{"compound": "amorphous In-Zn oxide (In:Zn = 2:1)", "system": "O atom (bonded to 3 In and 1 Zn; 3.80 Å from the defect) at an O vacancy with one H 2.5 Å away (charge -1; as H on metal; the missing O was bonded to 4 In; the metals nearest to the vacant site are In at 1.6 Å, In at 1.9 Å, In at 2.4 Å, In at 2.6 Å and Zn at 3.6 Å)", "method": "r2SCAN", "remark": "such values missed their lab check; a learned potential made the glass; it may ionize in a larger cell; metals trap two of the electrons, and in HSE06 such forms are almost never as stable as charge +1; the sign means little, as η is near 1", "oxygen-17 quadrupolar coupling C_Q [MHz]": 2.61, "quadrupolar asymmetry": 0.98}
{"compound": "self-trapped holes (a peroxide at charge +2) in amorphous In-Ga-Zn oxide (In:Ga:Zn = 2:1:2)", "system": "on atoms within a few Å of an O site at the top of the valence band, originally bonded to Zn at 1.91 Å, Zn at 1.95 Å, In at 2.04 Å, Zn at 2.22 Å", "method": "HSE06 (relaxed in HSE06)", "remark": "a learned potential made the glass; not checked against measurements, and a related check on crystals missed; one site in one model", "correlation energy U [eV]": -0.44}
{"compound": "a-InGaZnO (In:Ga:Zn = 1:3:6)", "system": "O atom (bonded to 4 Zn; 2.82 Å from the defect) at interstitial H (charge -1; as a hydroxyl; nearest metals Zn at 2.4 Å, Ga at 2.4 Å, Ga at 2.6 Å, Ga at 2.8 Å and Zn at 3.1 Å)", "method": "HSE06 on r2SCAN geometries", "remark": "such values missed their lab check; a learned potential made the glass; metals trap two of the electrons, and in HSE06 such forms are almost never as stable as charge +1", "oxygen-17 quadrupolar coupling C_Q [MHz]": -1.85}
{"compound": "a shorted capacitor of polar (Pca21) Hf0.5Zr0.5O2 (001) between W(110) electrodes", "system": "8 cation planes thick, ordered alloy, bcc W strained to fit the film, abrupt single-domain model, polarization counted from cubic fluorite, with 1/2 O removed and 1/2 N added for each outermost cation at its top interface, at the top electrode", "method": "r2SCAN+rVV10", "remark": "this method missed its lab check; includes any change in the interface's bonding", "switching-induced shift of the electron injection barrier (P away from minus toward the electrode) [eV]": 0.32, "effective screening length of the metal–ferroelectric interface [Å]": 0.026}
{"compound": "(CH3)3CNH2 adsorbed on Mo(110) precovered with 1.1 PhMe per nm²", "system": "1.75 nm² cell", "method": "rev-vdW-DF2", "remark": "this method missed its lab check on clean surfaces; the clean surface's cell may differ in width", "ΔΔE_ads vs. clean surface (positive = weaker binding) [eV]": 0.14}
{"compound": "gas-phase dissociation As(NEtMe)2(OH) → As(NEtMe)2 + OH", "method": "PBE0-D3(BJ)//ωB97X-D3(BJ)", "remark": "not checked against measurements", "BDE at 0 K [eV]": 3.53}
{"compound": "bare (110) face of RuAl", "system": "F atom (bonded to Ta, and to Al of the surface) of intact adsorbed TaF5, coverage 1.00 per nm²", "method": "r2SCAN ΔSCF on r2SCAN+rVV10 geometries", "remark": "not checked against measurements", "ΔE_B(F 1s) + Φ(adsorbate-free surface), relative to the average over 5 F bonded to Ta in gaseous TaF₅ [eV]": -3.63, "initial-state part of the F 1s shift (relative to F bonded to Ta in gaseous TaF5, a mean over 5 such atoms, after adding the adsorbate-free surface's work function) [eV]": -0.89, "final-state (screening) part of the F 1s shift (relative to F bonded to Ta in gaseous TaF5, a mean over 5 such atoms, after adding the adsorbate-free surface's work function) [eV]": -2.74}
{"compound": "CH₃NCH₂/NiAl(100) (Al-terminated)", "method": "r2SCAN+rVV10//rev-vdW-DF2", "remark": "the same calculation in rev-vdW-DF2 missed its lab check on binding energies", "ΔG of adsorption at 200 °C and a pressure of 10 Pa, harmonic adsorbate model [eV]": -1.54, "ΔG of adsorption at 300 °C and a pressure of 10 Pa, harmonic adsorbate model [eV]": -1.26, "ΔG of adsorption at 400 °C and a pressure of 10 Pa, harmonic adsorbate model [eV]": -0.99}
{"compound": "GaAs", "space_group": "F-43m", "system": "N on As's site at the Ga core of the 90° Shockley partial, Burgers vector 1/6⟨112⟩, line along ⟨110⟩, glide plane (111), core structure: glide set, with the double-period reconstruction, one defect per 16.0 Å of line", "method": "r2SCAN", "remark": "this method missed its lab check in Si", "dislocation binding energy for a Fermi level 0.21 eV above the valence band maximum, positive if attractive [eV]": 0.63, "dislocation binding energy for a Fermi level 0.82 eV above the valence band maximum, positive if attractive [eV]": 0.59}
{"compound": "In-Ga-O in the amorphous phase (In:Ga at. ratio 2:1)", "system": "O atom (bonded to 1 In and 2 Ga; 2.72 Å from the defect) at interstitial H (charge +1; as a hydroxyl; nearest metals Ga at 2.4 Å, Ga at 2.4 Å, Ga at 2.4 Å, In at 2.8 Å and In at 2.9 Å)", "method": "HSE06 on r2SCAN geometries", "remark": "such values missed their lab check; a learned potential made the glass", "oxygen-17 quadrupolar coupling C_Q [MHz]": 5.69}
{"compound": "otherwise chlorine-terminated Ge(001) 2x1 surface", "system": "reaction SiH3CH3(g) → SiH3* + CH3* (dissociative adsorption) at the two atoms of one dimer (bare Ge and bare Ge), 2.56 nm² cell", "method": "HSE06-D3(BJ)//r2SCAN+rVV10 with a ωB97M-V cluster correction", "remark": "not checked against measurements", "adsorption energy before reaction (negative if bound) [eV]": -0.99, "energy of the product relative to the separated reactants [eV]": -1.87}
{"compound": "individual Pd atom on an uncovered TaC(100) substrate", "method": "RPBE", "remark": "the same calculation in r2SCAN+rVV10 missed its lab check on metal adatoms", "adatom binding energy relative to the free atom (negative = bound) [eV]": -2.668}